Calculated properties

Within PET-OMat-S (machine-learned potential), a neutral vacancy on the zirconium sublattice in rhombohedral Zr$_2$Ir$_3$In$_2$ in #166 (vs. pure elements, 28 atoms/cell) is found to have a formation energy of 3.72 eV.
Within BEEF-vdW, a neutral vacancy on the palladium sublattice (12-fold site) in tetragonal Pd$_5$SnGe in #123 (vs. pure elements, 28 atoms/cell) (remark: doubtful: it includes the strain energy of another functional's geometry) is found to have a formation energy of 0.96 eV.
A neutral vacancy on the cesium sublattice (next to 3 Br and 3 Cl) in trigonal Cs$_3$ClBr$_2$ in #164 (vs. pure elements, 24 atoms/cell) was studied in MACE-MPA-0+D3(BJ) (machine-learned potential), where its formation energy equals 3.38 eV.
Neutral antisite aluminum on the gallium sublattice in orthorhombic Ga$_2$Al$_2$N$_3$P in #35 (vs. pure elements, 32 atoms/cell) was studied in PET-OMat-S+D3(BJ) (machine-learned potential), where its formation energy equals -1.31 eV.